First-principles data

HSE06 on r²SCAN+rVV10 geometries gives tin-doped Hf0.5Zr0.5O2 in the polar Pca2_1 phase, Sn on 6.25% of cation sites (-2% biaxial strain relative to the polar phase's (111) plane, lowest-energy orientation for this phase, one Hf15Zr15Sn2O64 SQS cell) (remark: not checked against measurements) a total energy relative to the ferroelectric orthorhombic (Pca2_1) film of -0.5 meV per formula unit.

r²SCAN ΔSCF on r²SCAN+rVV10 geometries gives a C atom (bonded to 3 H and C; one of 6 alike) of intact adsorbed W(NtBu)2(NMe2)2 on pristine MgO (100) facet (areal coverage of 0.57 per square nanometer) (remark: not checked against measurements) a core-level C 1s binding-energy shift (relative to C bonded to 3 H and C in gaseous W(NtBu)2(NMe2)2) of -0.63 eV, an initial-state part of the C 1s shift (relative to C bonded to 3 H and C in gaseous W(NtBu)2(NMe2)2) of 0.27 eV and a final-state (screening) part of the C 1s shift (relative to C bonded to 3 H and C in gaseous W(NtBu)2(NMe2)2) of -0.90 eV.

DFT (r2SCAN) predicts that the C–Ti complex (C_{i}–Ti_{Si}) in 4H-SiC (4H, Q = 0, Si–C bonds of 1.88–1.89 Å (4 bonds) at the Si site and 1.89 Å (4 bonds) at the C site) (remark: such values missed their lab check) has a Si 2p ΔBE (initial state, defective minus perfect crystal, 2-atom average at 2.9 Å from the defect center) of 0.23 eV, a C 1s ΔBE (initial state, defective minus perfect crystal, 2-atom average at 3.1 Å from the defect center) of 0.03 eV, a Si 2p ΔBE (initial state, defective minus perfect crystal, 2-atom average at 3.6 Å from the defect center) of -0.04 eV, an initial-state C 1s core-level shift ΔEB with respect to the perfect crystal for the atom at 3.7 Å from the defect centre of 0.37 eV, an initial-state Si 2p core-level shift ΔEB with respect to the perfect crystal for the atom at 3.9 Å from the defect centre of -0.25 eV and an initial-state Si 2p core-level shift ΔEB with respect to the perfect crystal for the atom at 4.4 Å from the defect centre of 0.25 eV.

DFT-PBEsol gives Cr_1 on Pt(111) (remark: the same calculation in r2SCAN+rVV10 missed its lab check on barriers) a lowest-barrier direction's hop activation energy of 0.147 eV.

transition-state theory with Eckart tunneling on r²SCAN-D4//ωB97X-D3(BJ) gives the gas-phase silylation Pt(acac)2 + SiH2Cl2 → Pt(SiHCl2)(acac) + Hacac (Hacac: acetylacetone (enol), acac: acetylacetonate) (remark: not checked against measurements) a log10 k at 100 °C (high-pressure limit, k in cm³ molecule⁻¹ s⁻¹) of -26.9, a log10 k at 200 °C (high-pressure limit, k in cm³ molecule⁻¹ s⁻¹) of -24.2, a log10 k at 300 °C (high-pressure limit, k in cm³ molecule⁻¹ s⁻¹) of -22.4 and a log10 k at 400 °C (high-pressure limit, k in cm³ molecule⁻¹ s⁻¹) of -21.2.

DFT (r2SCAN) gives a Ga atom (bonded to 4 O; to 5 O without the defect; 3.33 Å from the defect) at interstitial H (charge -1; as a hydroxyl; nearest metals Ga at 2.4 Å, Zn at 2.5 Å, Zn at 3.1 Å, Ga at 3.1 Å and Zn at 3.2 Å) in a-GaZnO (Ga:Zn = 2:1) (remark: such values missed their lab check; a learned potential made the glass; it may ionize in a larger cell; metals trap two of the electrons; the sign means little, as η is near 1) a NQCC C_Q for Ga-71 of 5.2 MHz and an electric-field-gradient (EFG) asymmetry η of 0.92.

ωB97M-V/SMD//B3LYP-D4 predicts that the Ge–H bond-breaking reaction of Ge(GeH3)(SiH3)2–H, a cluster model for SiGe, with HF2⁻(aq) (1 M etchant, +3 explicit H2O, direct reaction, no adduct formed) (remark: this method missed its lab check; ωB97M-V's barriers for Ge and SiGe are far above those from measured etch rates) has a ΔE‡_elec(gas) contribution to ΔG‡ (25 °C) of 38.7 kJ/mol, an implicit solvation contribution to the free energy barrier at 25 °C of 44.6 kJ/mol, a zero-point energy contribution to the Gibbs free energy of activation at 25 °C of 0.6 kJ/mol, a thermal enthalpy contribution to ΔG‡ at 25 °C of 2.3 kJ/mol and an entropic barrier −TΔS‡ at 25 °C of 50.9 kJ/mol.

hybrid DFT (HSE06) predicts that the tetragonal (P42/nmc) phase of Hf0.25Zr0.75O2 doped with Ca on 6.25% of cation sites, with 3.12% of the O sites vacant for charge compensation (fully relaxed, single Zr23Hf7Ca2O62 SQS) (remark: not checked against measurements; the tetragonal cell is distorted, and is tetragonal only on average) has a mean high-frequency relative permittivity of 4.52.

PBE0-D3(BJ)/SMD//B3LYP-D4 predicts that the aqueous cleavage of the Zr-O bond of Zr(OH)F2-OZr(OH)3 (a cluster model of ZrO2) by water (3 further explicit waters, in pure water, hydrolysis) (remark: this method missed its lab check; the change with temperature is unreliable; the metal has fewer neighbors than in many solids, so may react far more easily than its film; the metal may hold too few waters; ωB97M-V's barriers on metals are below measured ones; forms with a further bridge, which can be much lower, were left out) has a log10 k (Eyring, per bond, k in s⁻¹, 80 °C, pure water) of 6.0 and a log10 k (Eyring, per bond, k in s⁻¹, 160 °C, pure water) of 7.1.

TASK gives a Se vacancy with added F near the interface of amorphous Al2O3 on monolayer WSe2 (1.6 Å into the monolayer WSe2 from interface 1) (remark: one site in one model; includes a wider rearrangement of the stack; the same calculation in HSE06 missed its lab check) an ε(+1/-1) − E_VBM (monolayer WSe2) of 0.18 eV and an ε(-1/-2) − E_VBM (monolayer WSe2) of 1.48 eV.

DFT (r2SCAN) gives the F–Al complex (FO–AlSi) in zircon-type HfSiO4 (charge 0, Cs symmetry, atom: the defect's F, with 1 Al, 2 Hf and 2 O as neighbours) a highest local vibrational mode (LVM) frequency with only this atom allowed to move of 575 cm-1, a ν̃_E (intermediate-stiffness axis, all other atoms fixed) of 298 cm-1 and an Einstein-oscillator wavenumber ν̃_E for one atom vibrating along its axis of smallest force constant in an otherwise rigid lattice of 201 cm-1.

HSE06 on r²SCAN geometries predicts that MgZnO2 (Pmc21) with Cl on 6.25% of the O sites (2.6×10²¹ cm⁻³) (ordered alloy, periodic array of neutral dopants, site beside 2 Mg and 2 Zn, at the undoped r2SCAN lattice, site symmetry m, no spin-orbit coupling) (remark: this method missed its lab check; another form is close in energy, and other methods may prefer it) has a ΔEBM (pristine host, rigid-band model, equal electron density) of 1.617 eV, a m*_opt (undoped host, rigid bands, same electron concentration) of 0.575 mₑ and an unscreened plasma energy of the undoped host in the rigid-band approximation at the same electron concentration of 2.52 eV.

DFT (r2SCAN) predicts that a Zn atom (bonded to 3 O and 1 H; to 4 O without the defect; 1.74 Å from the defect) at an O vacancy with one H 3.2 Å away (charge -1; as H on metal; the missing O was bonded to 1 In, 1 Ga and 2 Zn; the metals nearest to the vacant site are Ga at 1.5 Å, In at 1.9 Å, Zn at 2.2 Å, In at 3.0 Å and In at 3.6 Å) in In-Ga-Zn oxide (amorphous, 2:1:2 metal atomic ratio) (remark: such values missed their lab check; a learned potential made the glass; metals trap two of the electrons, and in HSE06 such forms are almost never as stable as charge +1) has a ⁶⁷Zn quadrupole coupling constant (C_Q) of 34.6 MHz and an electric-field-gradient (EFG) asymmetry η of 0.12.

r²SCAN+rVV10 predicts that the band of the bend of OH bonded to Hf and In (the higher in wavenumber of 2 such; one mode per cell) at the reacting site before the step O-HfCl3* + H2O → O-HfCl2(OH)* + HCl (earlier: HfCl4 binds at O-H and loses Cl as HCl) on amorphous InGaZnO4 surface model (OH coverage = 6.9 nm⁻²) (A_cell = 1.2 nm²) (remark: such values missed their lab check in r2SCAN+rVV10; one small patch, and a learned potential made the glass; other bonds also changed, which the equation doesn't show) has a harmonic vibrational frequency of 1218 cm-1 and a harmonic freq. (deuterated, H → D) of 881 cm-1.

rev-vdW-DF2 gives solid Ca(dme)(C5H5)2 (molecular crystal, space group Fdd2, 2 formula units per primitive cell) a mean Ca-O bond length of 2.435 angstrom, a mean Ca-C bond length of 2.680 angstrom, a shortest non-bonded C...H distance between molecules of 2.59 angstrom, a shortest intermolecular H···H distance of 2.23 angstrom and a shortest intermolecular C···C distance of 3.60 angstrom.

PBEsol at r²SCAN's lattice gives the H–Al complex (H_{i}–Al_{Ge}) in rutile GeO2 (charge 0, C1 symmetry, local vibrational mode: the 2nd highest of 4, a bend or wag of H across its bond to O) a harmonic frequency of 1236 cm-1.